Computed values

Task: estimate the r2SCAN meta-GGA result for wurtzite GaN with substitutional Mg on 18.8% of cations, charge-compensated by N vacancies on 6.25% of the N sublattice (no applied stress, one SQS realization with cell contents Ga39Mg9N45, uniformly poled (one domain)) (remark: the same calculation in r2SCAN+rVV10 missed its lab check).
Answer: d33 4.1 pm/V, d31 -2.0 pm/V, d15 -4.0 pm/V and d33,f (clamped film, along c) 3.01 pm/V

Task: estimate the DFT (PBEsol) result for polar o-Hf0.5Zr0.5O2 with 6.25% of the cations replaced by C (no applied stress, random alloy modelled by one Hf15Zr15C2O64 SQS, single-domain, axis convention: 1 the longest axis, 3 parallel to P on the fluorite-referenced branch) (remark: not checked against measurements).
Answer: d33 -0.5 pm/V, d31 -2.7 pm/V, d32 -2.1 pm/V, d15 -2.7 pm/V, d24 7.3 pm/V and d33,f (clamped film, along c) -2.05 pm/V

Q: What does r2SCAN meta-GGA give for wurtzite Zn0.67Mg0.33O with Y on 8.33% of the cation sites and compensating vacancies on 4.17% of the cation sites (stress-free, one quasi-random Zn26Mg16Y4O48 cell, single domain) (remark: the same calculation in r2SCAN+rVV10 missed its lab check)?
A: The d33 is 20.9 pm/V, the d31 is -9.7 pm/V, the d15 is -13.4 pm/V and the d33,f (clamped film, along c) is 9.24 pm/V.

Task: estimate the r2SCAN+rVV10 result for polar orthorhombic (Pca21) ZrO2 with Se on 6.25% of the anion sites (σ = 0, Zr32O60Se4 simulation cell, monodomain, direction 1 = longest axis, direction 3 = +P defined from the fluorite structure) (remark: not checked against measurements).
Answer: d33 -6.4 pm/V, d31 -1.6 pm/V, d32 -0.9 pm/V, d15 -1.7 pm/V, d24 5.9 pm/V and d33,f (clamped film, along c) -7.42 pm/V

Task: estimate the DFT-LDA result for wurtzite GaN with Sc on 33.3% of the cation sites (stress-free, one quasi-random Ga32Sc16N48 cell, single domain) (remark: the same calculation in r2SCAN+rVV10 missed its lab check).
Answer: d33 14.1 pm/V, d31 -5.6 pm/V, d15 -3.6 pm/V and d33,f (clamped film, along c) 7.87 pm/V

Task: estimate the r2SCAN meta-GGA result for polar orthorhombic (Pca21) Hf0.5Zr0.5O2 with Cd on 6.25% of the cation sites and compensating vacancies on 3.12% of the O sites (stress-free, one quasi-random Hf15Zr15Cd2O62 cell, single domain, axis 1 the long one and 3 along the polarization as counted from fluorite) (remark: not checked against measurements).
Answer: d33 -1.0 pm/V, d31 -2.3 pm/V, d32 -2.8 pm/V, d15 -2.1 pm/V, d24 7.2 pm/V and d33,f (clamped film, along c) -2.67 pm/V

Q: What does HSE06 hybrid DFT give for La-substituted wurtzite Al0.67Sc0.33N (4.17% cation-site substitution) (no applied stress, one SQS realization with cell contents Al30Sc16La2N48, uniformly poled (one domain)) (remark: the same calculation in r2SCAN+rVV10 missed its lab check)?
A: The d33 is 22.1 pm/V, the d31 is -8.1 pm/V, the d15 is -3.3 pm/V and the d33,f (clamped film, along c) is 12.07 pm/V.

Q: What does HSE06 hybrid DFT give for wurtzite-structure AlN containing 4.17 at.% calcium and 4.17 at.% germanium relative to total cations (no applied stress, one SQS realization with cell contents Al44Ca2Ge2N48, uniformly poled (one domain)) (remark: the same calculation in r2SCAN+rVV10 missed its lab check)?
A: The d33 is 5.6 pm/V, the d31 is -2.3 pm/V, the d15 is -3.0 pm/V and the d33,f (clamped film, along c) is 4.19 pm/V.